HISS predicts that a substitutional F impurity at the O site (F$_\text{O}$) in bixbyite Sc$_2$O$_3$ (overall spin moment 0 μB when the defect charge is +1, 1 μB when it is 0) has a mass-weighted displacement ΔQ between charge states +1 and 0 of 2.27 amu^½ Å and a maximum atomic displacement between charge states +1 and 0 of 0.21 Å. HISS gives Ca on Ga's site next to Cd on Ga's site in wurtzite GaN in P63mc (net spin 1 μB at charge +1 and 0 μB at charge 0) (remark: the spin is unsure; may be a broken-symmetry spin state) a mass-weighted displacement ΔQ between charge states +1 and 0 of 1.75 amu^½ Å and a maximum atomic displacement between charge states +1 and 0 of 0.09 Å. r2SCAN predicts that a pair made of a substitutional C impurity at the O site and a substitutional Sr impurity at the Hf site (C$_\text{O}$–Sr$_\text{Hf}$) in o-HfO$_2$ in Pca2$_1$, orthorhombic (charge +1, at a 3-fold site of O, C1 symmetry, local vibrational mode: the highest of 2) (remark: its lab check passed, but had no case like this) has a harmonic wavenumber ν̃ of 1073 cm⁻¹, a harmonic vibrational wavenumber after ¹²C → ¹³C isotopic substitution of the defect's C of 1047 cm⁻¹ and a harmonic LVM frequency with one ¹⁶O located 1.39 Å from the defect C replaced by ¹⁸O of 1057 cm⁻¹. transition-state theory on HSE06-D3(BJ)//r2SCAN+rVV10 predicts that the etch step H2O2(g) → H2O (near the surface, with no covalent bond to it) + O (on a further Si and a further Si), with the surface's Si-Si parted (the first reaction of H2O2 near the Si-Ge back bond of (*Ge)2(*GeH)SiH) on Si0.5Ge0.5(100)-(2×1), with one H on each dimer atom (near the site: one Ge that starts bonded to Si at 2.39, Si at 2.40, Si at 2.44 and Ge at 2.45 Å, 1.22 nm² cell) (remark: r2SCAN+rVV10 missed its lab check on barriers; another bond may react more easily; one random arrangement of the alloy) has a log10 of the reaction rate per free site in s⁻¹ from the gas phase at 1 Torr and 25 °C of -12.6, a log10 of the reaction rate per free site in s⁻¹ from the gas phase at 1 Torr and 250 °C of -6.4, a log10 of the reaction rate per free site in s⁻¹ from the gas phase at 1 Torr and 600 °C of -2.8, a log₁₀[k(25 °C)/s⁻¹] for reaction from the adsorbed complex of -6.8, a log₁₀[k(250 °C)/s⁻¹] for reaction from the adsorbed complex of 1.0 and a log₁₀[k(600 °C)/s⁻¹] for reaction from the adsorbed complex of 5.2. CCSD(T)//ωB97X-D3(BJ) gives gaseous Co(NMe2)2 (name: bis(dimethylamido)cobalt) (remark: not checked against measurements; spin-contaminated; not a one-electron transition, so may not be a spectrum's first strong band) a vertical electron affinity of 1.08 eV and a negative-ion vertical detachment energy of 1.22 eV. r2SCAN predicts that the Co impurity in the coherent twin boundary (Σ3 [1$\bar{1}$0](111) symmetric tilt) of FCC Ir (substitutional at Ir site, 1.3 solute atoms/nm²) has a d$_{min}$(Co-Ir) of 2.70 Å, a net Bader charge of the Co solute atom of 0.60 e, an expansion normal to the boundary relative to the clean boundary of -0.02 Å and a Co impurity moment of 2.04 μ_B. DD-RSH-CAM gives a substitutional C impurity at the Bi site (C$_\text{Bi}$) in BiSbTe$_3$ in P2/m, monoclinic (atomically ordered alloy) a shortest C–Te bond length, q = +1 of 2.06 Å, a Δr(C) from the lattice site, q = +1 of 1.32 Å, a shortest C–Te bond length, q = 0 of 2.09 Å, a Δr(C) from the lattice site, q = 0 of 1.29 Å, a shortest C–Te bond length, q = -1 of 2.24 Å and a Δr(C) from the lattice site, q = -1 of 0.54 Å. r2SCAN gives an In atom (bonded to 5 O and 1 H; to 5 O without the defect; 2.08 Å from the defect) at interstitial H (charge -1; as H on metal; nearest metals Ga at 1.6 Å, In at 2.1 Å, Zn at 2.9 Å, Zn at 3.4 Å and Zn at 3.4 Å) in amorphous oxide with a metal composition of In:Ga:Zn = 1:2:1 (remark: not checked against measurements; a learned potential made the glass; usually not the lowest form at this charge; includes a lasting rearrangement of the glass; without the cell's charged background, about 0.2 eV higher per unit of positive charge; with the core hole its sign may differ) an initial-state chemical shift of the In 1s binding energy from its mean in the defect-free film of 0.13 eV and an In 1s binding energy shift without final-state effects, relative to the same atom in the absence of the defect of 0.19 eV. r2SCAN molecular dynamics predicts that the recoil ejection of H from the surface of α-cristobalite SiO$_2$(101) slab with F coverage 4.9 nm⁻² and 0.6 nm⁻² of additional HF (momentum imparted along the outward normal to the topmost atom, H, held to the surface by 1 H-O bond, 1.63 nm² surface cell at 0 K) (remark: not checked against measurements) has an energy threshold for recoil-induced ejection (E$_{thr}$) of 6.41 eV and a recoil threshold energy normalised by the frozen-atom removal energy of 1.15. optB88-vdW//rev-vdW-DF2 predicts that the reaction H2O* → OH* + H* on Mo(110) precovered with 8.9 Cl per nm² (1.12 nm² cell) (remark: the same calculation in rev-vdW-DF2 missed its lab check on clean surfaces' barriers; the layer rearranges into a higher form than its reference, and a lower one may exist; the barrier may be too high, as the path starts above the reactants' lowest state) has a reverse reaction barrier with respect to separately adsorbed products of 1.80 eV. RPBE on r2SCAN geometries predicts that Li impurity in MoP in P$\bar{6}$m2, hexagonal (chemical-potential range limited by precipitation of the pure elements or by vacancies forming spontaneously, without other compounds as competing phases) (remark: not checked against measurements) has a Mo-rich equilibrium activation enthalpy of interstitial diffusion, with its most stable site as the zero of energy of 2.94 eV and a P-rich equilibrium activation enthalpy of interstitial diffusion, with its most stable site as the zero of energy of 4.19 eV. rev-vdW-DF2 gives an ordered monolayer of the sulfonic acid C4H10O3S (R-SO3H → RSO3* + H*, R = butyl, H* on a surface anion) on bare AlN(10$\bar{1}$0) surface (2-molecule cell, 2.59 molecules/nm²) (remark: this kind of calculation missed its lab check; such changes were mostly too negative) a WF shift vs. uncoated substrate (flat-band vacuum-level step) of -0.37 eV. RPBE//r2SCAN+rVV10 predicts that the etch step *AlF2 + *O + HF(g) + HF(g) → *AlF2-F + *O-H + HF(g) (HF splitting its H-F bond over AlF2 and O, with a second HF as the proton's relay) on a-Al$_2$O$_3$ with 7.2 F atoms/nm² (Al site starting with two Al–F bonds (1.65, 1.72 Å) and two Al–O bonds (1.79, 1.82 Å), 1.11 nm² periodic cell) (remark: not checked against measurements; a better way to the gas may need less; a higher saddle may lie on the way; a lower path may exist; one patch of a glass that a learned potential made; one site of one small amorphous model; the barrier may be largely the molecule's release from another site; the surface is metastable, as it has a lower form) has an overall barrier height (greatest energy of any state above any preceding one, desorption steps included) of 1.43 eV. PBE0-D3(BJ)/SMD//B3LYP-D4 predicts that attack by H$_2$F$_3$⁻(aq) on the SiON model cluster Si(NH$_2$)(OH)$_2$-OSiH$_3$ with rupture of the Si–O bond (associative pathway, 3 additional explicit waters, etchant concentration 1 mol/L) (remark: this method missed its lab check) has a Gibbs energy of the third reaction intermediate (adduct) minus the summed Gibbs energies of the individual reactants at 25 °C of -15.2 kJ mol⁻¹, a ΔG‡ of TS4 (Si–O bond scission) measured from the separated reactants at 25 °C of 3.2 kJ mol⁻¹ and a G(product complex) − G(separated reactants) at 25 °C of -36.5 kJ mol⁻¹. CCSD(T)//ωB97X-D3(BJ) gives the gas-phase dissociative electron attachment e⁻ + La(OH)(OEt)2 → La(OEt)2 + OH⁻ (remark: not checked against measurements) a thermochemical threshold at 0 K of 3.36 eV. binary-encounter-Bethe (BEB) theory on G0W0 levels//ωB97X-D3(BJ) gives gaseous SnEt2Cl (name: chlorodiethyltin) (remark: not checked against measurements) an incident electron energy at maximum ionization cross section of 66 eV. HSE06 on r2SCAN geometries gives a Ga atom (bonded to 4 O at 1.82 to 1.89 Å) in amorphous oxide with a metal composition of In:Ga:Zn = 2:3:1 (quenched, defect-free, sample ID 6) (remark: such values missed their lab check; a learned potential made the glass) a C_Q(⁷¹Ga) of 8.9 MHz. r2SCAN+rVV10 gives the reaction Zr(acac)3* + F* → Zr vacancy + ZrF(acac)3(g) at a top Zr atom (originally bonded to 6 F; already out on the surface, 6.4 Å from its lattice site) on fluorinated ($\bar{1}$11) surface of monoclinic ZrO$_2$ with 18.0 F atoms per nm² (with surface reconstruction, 1.33 nm² surface cell) (remark: not checked against measurements; crowded by its periodic images; the surface has many rebuilt forms, and lower ones may exist; the surface is metastable, as it has a lower form) an E$_{des}$ of the etch product of 3.99 eV. r2SCAN on r2SCAN+rVV10 geometries gives a Ti atom (in C6H15O3Ti; bonded to 3 O, and to 2 O of the surface) of the adsorbed product of the step O-Ti(OiPr)3* + H2O → O-Ti(OH)(OiPr)2* + iPrOH (earlier: Ti(OiPr)4 binds at O-H and loses OiPr as iPrOH) on amorphous InGaZnO4 with 6.9 OH per nm² (coverage 0.86 per nm²) (remark: one small patch, and a learned potential made the glass; the surface is metastable, as it has a lower form; the product may have lower forms) a Bader atomic charge q(Ti) in the electronic ground state of 2.26 e, a Bader charge of Ti with the core hole (hole charge included) of 2.05 e and an adsorbate Bader electron gain in the core-hole state (overstates charge transfer) of 0.55. rev-vdW-DF2//r2SCAN+rVV10 predicts that the reaction O(surface) + F2(g) → 2 F(surface) + 1/2 O2(g) on bare hexagonal La$_2$O$_3$(0001) after exchange of 7.5 O/nm², each for 2 F (1.20 nm² supercell) (remark: not checked against measurements; a rebuilt layer, which a real surface needn't reach) has a cumulative average reaction energy up to this coverage, starting from zero of -6.15 eV. DD-PBE0 on HSE06 geometries gives a pair made of a substitutional Al impurity at the Ge site and a substitutional N impurity at the O site (Al$_\text{Ge}$–N$_\text{O}$) in quartz-type GeO$_2$ (charge +1, spin 1/2, about C1 symmetry, nucleus: O with 1 Al at 1.70 Å and 1 Ge at 1.71 Å, 2.56 Å from the atom with the most spin) a ¹⁷O Fermi contact term of -17.8 MHz, a ¹⁷O dipolar hyperfine coupling T (A∥ = a$_{iso}$ + 2T) of -2.42 MHz, an e²qQ/h for ¹⁷O of -5.39 MHz and a Voronoi spin population of the atom of 0.015 electrons. r2SCAN gives a V_O–2H complex near the GeO$_2$/Ge(001) interface (within non-crystalline GeO$_2$, 0.4 Å from interface no. 1) (remark: one site in one model; not checked against measurements) a −ΔE for the capture of 2 free H atoms, with q = +2 before and after capture of 5.78 eV, a −ΔE for the capture of 2 free H atoms, with q = +1 before and after capture of 5.24 eV, a −ΔE for the capture of 2 free H atoms, with q = 0 before and after capture of 5.36 eV, an energy to remove 2 H atoms to the free-atom limit, Fermi level at the top of the Ge valence band of 5.36 eV, an energy released on binding 2 free H atoms, E$_F$ at mid-gap of Ge of 5.36 eV and a binding energy of 2 H atoms with respect to free atoms, positive for bound, Fermi level at the Ge conduction-band edge of 5.36 eV. r2SCAN gives an O atom (bonded to 2 Ga and 1 Zn at 1.82 to 2.09 Å) in amorphous Ga-Zn oxide (Ga:Zn = 5:1) (defect-free, quenched sample 6) (remark: such values missed their lab check; a learned potential made the glass) a ¹⁷O quadrupolar coupling constant C_Q of 5.81 MHz and an EFG asymmetry parameter η of 0.25. r2SCAN on HSE06 geometries predicts that a Si vacancy defect (Vac$_\text{Si}$) in hafnon (HfSiO$_4$) (charge +2, spin 2, about Cs symmetry, nucleus: O with 1 Si at 1.86 Å and 2 Hf at 2.28 to 2.30 Å, 4.56 Å from the atom with the most spin, mean of 2 alike) (remark: a lower, rearranged state exists; the state is in doubt; in a test radical the isotropic part was over 25% off the all-electron value) has a ¹⁷O Fermi contact term of -23.9 MHz and a ¹⁷O dipolar hyperfine coupling T (A∥ = a$_{iso}$ + 2T) of -29.4 MHz. r2SCAN ΔSCF on r2SCAN+rVV10 geometries gives a C atom (in CH2O; bonded to 2 H and O, and to Co of the surface) of the adsorbed product of the step OMe* → H2C=O* + H* (earlier: OMe is adsorbed alone) on bare Co(0001) surface (adsorption density 1.19 nm⁻²) (remark: the product may have lower forms) a C 1s core-level binding energy (CLBE, Fermi-level reference, aligned to one measured peak) of 284.45 eV. optB88-vdW//rev-vdW-DF2 predicts that N$_2$H$_4$* dissociation to NH$_2$NH* + H* on PF$_3$/Ru(0001) with 2.9 PF$_3$ species/nm² (supercell area of 1.02 nm²) (remark: not checked against measurements) has a reaction energy with each species adsorbed separately of -0.51 eV. PBEsol on HSE06 geometries gives an interstitial Mn atom (Mn$_\text{i}$) in Ge-I (at the measured lattice, charge +1, spin 2, about C3v symmetry, nucleus: Ge with 4 Ge at 2.44 to 2.45 Å, 6.32 Å from the atom with the most spin, mean of 6 alike) (remark: the isotropic part lacks core polarization) an isotropic ⁷³Ge hyperfine constant of 1.91 MHz and a ⁷³Ge dipolar hyperfine constant T (A∥ = a$_{iso}$ + 2T) of -0.06 MHz. r2SCAN predicts that a pair made of a substitutional Si impurity at the Zr site and a substitutional Ti impurity at the Zr site (Si$_\text{Zr}$–Ti$_\text{Zr}$) in m-ZrO$_2$ (most favourable atomic arrangement for each defect charge) (remark: not checked against measurements) has a (0/-1) thermodynamic transition level above the valence band edge of 3.24 eV, a pressure coefficient of the energy separation from the VBM up to the (0/-1) level of 21 meV/GPa and a pressure coefficient of E$_C$ − ε(0/-1) of -20 meV/GPa. PBEsol ΔSCF on r2SCAN+rVV10 geometries predicts that a Ti atom (in C4H12O4Ti; bonded to 4 O, and to O of the surface) of reacted Ti(OMe)4 (turned into C4H13O5Ti (with OH from the slab, on Si)) on OH- and H-passivated Si(100)-2×1 (one of each per dimer, OH lining one side of the row and H the other) (adsorption density 0.85 nm⁻²) (remark: not checked against measurements; the surface is metastable, as it has a lower form; other products may be lower; less sure, as electrons probably drifted into a level that the hole pulls down; less sure for a transition metal in a compound) has a core-level Ti 2p3/2 binding-energy shift (relative to Ti bonded to 4 O in gaseous Ti(OMe)4) of -1.15 eV. r2SCAN predicts that an O atom (bonded to 2 Ga; 3.19 Å from the defect) at interstitial H (charge -1; as a hydroxyl; nearest metals Ga at 2.3 Å, Ga at 2.5 Å, Ga at 2.6 Å, Ga at 2.7 Å and Ga at 2.7 Å) in a-InGaO (In:Ga = 1:5) (remark: not checked against measurements; a learned potential made the glass; metals trap two of the electrons, and in HSE06 such forms are almost never as stable as charge +1; includes a lasting rearrangement of the glass; without the cell's charged background, about 0.2 eV higher per unit of positive charge; with the core hole its sign may differ) has an initial-state chemical shift of the O 1s binding energy from its mean in the defect-free film of -1.07 eV and an O 1s binding energy shift without final-state effects, relative to the same atom in the absence of the defect of -0.03 eV. r2SCAN gives a freestanding 0.8-nm-diameter nanowire oriented along the [110] direction of ScAl$_2$ in Fd$\bar{3}$m, cubic (15 atoms per unit cell, composition Al$_{10}$Sc$_5$) (remark: magnetic here, unlike the bulk, perhaps spuriously) an average change in bond distances from the unrelaxed bulk cut to the optimized geometry of -2.1 % and a greatest width of the nanowire between atomic centres of 6.8 Å. r2SCAN predicts that an O atom (bonded to 1 In and 3 Zn; 3.78 Å from the defect) at an O vacancy holding one H (charge +1; as H on metal; the missing O was bonded to 2 In and 2 Zn; nearest metals Zn at 2.0 Å, Zn at 2.0 Å, In at 2.2 Å, In at 2.9 Å and Zn at 3.2 Å) in a-InZnO (In:Zn = 1:5) (remark: not checked against measurements; a learned potential made the glass; without the cell's charged background, about 0.2 eV higher per unit of positive charge; with the core hole its sign may differ) has an initial-state chemical shift of the O 1s binding energy from its mean in the defect-free film of -0.19 eV and an O 1s binding energy shift without final-state effects, relative to the same atom in the absence of the defect of -0.12 eV.